First-principles data

Calculations on antarcticite (CaCl2·6H2O) with r2SCAN+rVV10 and r2SCAN yield a maximum thickness-shear-mode (TSM) coupling coefficient k² of 0.2 %, a largest effective transverse piezoelectric coefficient of a clamped film of 0.06 C/m2 and a largest energy harvesting figure of merit e_31,f²/ε of 0.06 GPa. With DFT-r2SCAN, we obtain for kesterite Cu2ZnGeS4 a maximum thickness-shear-mode (TSM) coupling coefficient k² of 0.2 %, a largest effective transverse piezoelectric coefficient of a clamped film of 0.11 C/m2 and a largest energy harvesting figure of merit e_31,f²/ε of 0.1 GPa. Calculations on tetragonal ScIn(PO4)2 (space group I-4m2, #119) with DFT-r2SCAN yield a maximum thickness-shear-mode (TSM) coupling coefficient k² of 0.9 %, a largest effective transverse piezoelectric coefficient of a clamped film of 0.32 C/m2 and a largest energy harvesting figure of merit e_31,f²/ε of 1.2 GPa. With r2SCAN+rVV10 and r2SCAN, we obtain for Al2BiSb (space group I-42d) a maximum thickness-shear-mode (TSM) coupling coefficient k² of 0.5 %, a largest effective transverse piezoelectric coefficient of a clamped film of 0.15 C/m2 and a largest energy harvesting figure of merit e_31,f²/ε of 0.2 GPa. With DFT-r2SCAN, we obtain for chalcopyrite CuBS2 a maximum thickness-shear-mode (TSM) coupling coefficient k² of 0.2 %, a largest effective transverse piezoelectric coefficient of a clamped film of 0.19 C/m2 and a largest energy harvesting figure of merit e_31,f²/ε of 0.4 GPa. With DFT-r2SCAN, we obtain for tetragonal ordered HgSn0.5Si0.5P2 (space group I-4, #82) a maximum thickness-shear-mode (TSM) coupling coefficient k² of 0.8 %, a largest effective transverse piezoelectric coefficient of a clamped film of 0.29 C/m2 and a largest energy harvesting figure of merit e_31,f²/ε of 0.5 GPa. Calculations on tetragonal GaCrMoO6 (space group P42nm, #102) with r2SCAN+U and HSE06 yield a maximum thickness-shear-mode (TSM) coupling coefficient k² of 1.0 %, a largest effective transverse piezoelectric coefficient of a clamped film of 0.59 C/m2 and a largest energy harvesting figure of merit e_31,f²/ε of 1.5 GPa. With DFT-r2SCAN, we obtain for rhombohedral Mg3B7O13F (space group R3c, #161) a maximum thickness-shear-mode (TSM) coupling coefficient k² of 1.4 %, a largest effective transverse piezoelectric coefficient of a clamped film of 0.31 C/m2 and a largest energy harvesting figure of merit e_31,f²/ε of 1.8 GPa. Calculations on MgHgSe2 (space group P3m1) with r2SCAN+rVV10 and r2SCAN yield a maximum thickness-shear-mode (TSM) coupling coefficient k² of 4.1 %, a largest effective transverse piezoelectric coefficient of a clamped film of 0.41 C/m2 and a largest energy harvesting figure of merit e_31,f²/ε of 1.7 GPa. Calculations on monoclinic LaScGe2O7 (space group C2, #5) with DFT-r2SCAN yield a maximum thickness-shear-mode (TSM) coupling coefficient k² of 15.3 %, a largest effective transverse piezoelectric coefficient of a clamped film of 1.05 C/m2 and a largest energy harvesting figure of merit e_31,f²/ε of 8.1 GPa. With r2SCAN+rVV10 and r2SCAN, we obtain for rhombohedral ordered Cd0.5Zn0.5Te0.5Se0.5 (space group R3m, #160) a maximum thickness-shear-mode (TSM) coupling coefficient k² of 0.2 %, a largest effective transverse piezoelectric coefficient of a clamped film of 0.09 C/m2 and a largest energy harvesting figure of merit e_31,f²/ε of 0.07 GPa. Calculations on CaAl2SiN4 (space group Pmn21) with DFT-r2SCAN yield a maximum thickness-shear-mode (TSM) coupling coefficient k² of 6.8 %, a largest effective transverse piezoelectric coefficient of a clamped film of 1.09 C/m2 and a largest energy harvesting figure of merit e_31,f²/ε of 14.1 GPa. Calculations on monoclinic SrHfGe2O7 (space group C2, #5) with DFT-r2SCAN yield a maximum thickness-shear-mode (TSM) coupling coefficient k² of 7.0 %, a largest effective transverse piezoelectric coefficient of a clamped film of 0.97 C/m2 and a largest energy harvesting figure of merit e_31,f²/ε of 6.7 GPa. Calculations on trigonal BiTiSbO6 (space group P312, #149) with DFT-r2SCAN yield a maximum thickness-shear-mode (TSM) coupling coefficient k² of 0.7 %, a largest effective transverse piezoelectric coefficient of a clamped film of 1.04 C/m2 and a largest energy harvesting figure of merit e_31,f²/ε of 3.1 GPa. With r2SCAN+rVV10 and r2SCAN, we obtain for tetragonal Ba2Ca2BiAsO (space group I4mm, #107) a maximum thickness-shear-mode (TSM) coupling coefficient k² of 1.2 %, a largest effective transverse piezoelectric coefficient of a clamped film of 0.36 C/m2 and a largest energy harvesting figure of merit e_31,f²/ε of 0.71 GPa. With DFT-r2SCAN, we obtain for tetragonal MgZrPd2Sb2 (space group I-42d, #122) a maximum thickness-shear-mode (TSM) coupling coefficient k² of 0.6 %, a largest effective transverse piezoelectric coefficient of a clamped film of 0.28 C/m2 and a largest energy harvesting figure of merit e_31,f²/ε of 0.39 GPa.